First-principles data

Compound & Space group & Case & Method & Average outward displacement of the defect's nearest neighbors [Å] & Maximum host-atom displacement [Å] \\
\hline
FeKSSe & P2 & neutral vacancy on the iron sublattice (site 1 of 2), 32 atoms/cell & DFT (r2SCAN) & -0.167 & 0.740 \\
Ti3FePd12 & P-6m2 & neutral Ti vacancy (site 1 of 2), 48-atom cell & DFT-PBEsol & 0.011 & 0.042 \\
ZnPdSrGe2 & I-4m2 & neutral zinc-on-palladium antisite, 25 atoms/cell & DFT (r2SCAN) & 0.025 & 0.040 \\
Al5PAsSb3 & R3m & neutral vacancy on the arsenic sublattice, 40 atoms/cell & DFT (r2SCAN) & -0.347 & 1.007 \\
Mg3Ga2GeO8 & Cm & neutral Ga vacancy (site 1 of 2), 28-atom cell & DFT (r2SCAN) & 0.079 & 0.313 \\
Zn2Cu2Sr3As4 & P-3m1 & neutral copper-on-arsenic antisite (3-fold site), 33 atoms/cell & DFT (r2SCAN) & -0.017 & 0.032 \\
Ga2AgLiS4 & I-4 & neutral vacancy on the gallium sublattice (site 2 of 2), 32 atoms/cell & DFT (r2SCAN) & 0.058 & 0.147 \\
ZnAgAu2Sc2Mg2 & P-4m2 & neutral magnesium-on-gold antisite (site 1 of 2), 32 atoms/cell & DFT (r2SCAN) & 0.093 & 0.111 \\